DFT results

According to RPBE ΔSCF on r2SCAN+rVV10 geometries, a surface Ir atom (bonded to 9 Ir, and to O of the adsorbate; 0.1 Å above the adsorbate-free surface's top heavy atom; one of 2 alike) beside intact adsorbed HCHO on bare Ir(111) (coverage 0.98 per nm²) (remark: at best metastable, as a reacted form is lower) has a BE(Ir 4f7/2) relative to the Fermi edge with single-line experimental calibration of 60.57 eV and a binding energy offset of the iridium 4f7/2 photoemission peak from the substrate's own peak of -0.23 eV.

At the LAK level, TaCoSi (#62) (r2SCAN-relaxed structure, b < a < c) shows an areal ballistic conductance for transport normal to the (001) plane of 0.134 ×10¹⁵ S/m², an areal ballistic conductance for transport normal to the (100) plane of 0.115 ×10¹⁵ S/m², an areal ballistic conductance for transport normal to the (010) plane of 0.173 ×10¹⁵ S/m², an areal ballistic conductance for transport normal to the (110) plane of 0.160 ×10¹⁵ S/m², an areal ballistic conductance for transport normal to the (101) plane of 0.126 ×10¹⁵ S/m² and an areal ballistic conductance for transport normal to the (011) plane of 0.165 ×10¹⁵ S/m².

According to DFT-HSE06, O vacancy with 2 added H atoms near the amorphous Al₂O₃/amorphous InGa₃Zn₂O₈ interface (a-Al₂O₃ side of interface 1, d = 5.2 Å) (remark: one site in one model; the passivant doesn't stay bonded at the defect) has a net spin magnetic moment in charge state +3 of 1 μ_B and a maximum on-site spin moment from Hirshfeld partitioning, on Al, charge state +3 of 0.29 μ_B.

According to PBE0-D3(BJ)//ωB97X-D3(BJ), the formation of the TiH₂⁺/Cl⁻ ion pair (cation rearranged) in electron collisions with free TiH₂Cl molecules (remark: not checked against measurements) has a thermodynamic threshold energy at 0 K of 7.99 eV.

At the DFT-r2SCAN level, an O atom (bonded to 2 In and 2 Zn at 1.91 to 2.33 Å) in a-InZnO (In:Zn = 1:3) (melt-quench model no. 3, without defects) (remark: such values missed their lab check; a learned potential made the glass) shows an oxygen-17 quadrupolar coupling C_Q of -2.71 MHz and an asymmetry ηQ of the quadrupole coupling tensor of 0.65.

At the BEEF-vdW on rev-vdW-DF2 geometries level, an ordered monolayer of the thiol C11H24OS (R-SH → RS* + ½ H2, R = 11-hydroxyundecyl) on bare Ru(0001) substrate (remark: this kind of calculation missed its lab check) shows a molecular areal density of lowest energy per molecule (candidates 3.97, 4.54 and 5.29) of 5.29 molecules/nm².

At the optB88-vdW//rev-vdW-DF2 level, the reaction CH2CCHCCH* + O* → CHCCHCCH* + OH* on Mo(321) (remark: the same calculation in rev-vdW-DF2 missed its lab check) shows a reaction barrier referenced to the separately adsorbed reactants of 1.14 eV.

According to r2SCAN-D4//ωB97X-D3(BJ), gaseous Ni(CO)3(NH3) (name: amminetricarbonylnickel) (remark: not checked against measurements; the double hybrid and the other functionals disagree) has a vertical ionization energy of 8.00 eV and an adiabatic IE of 7.72 eV.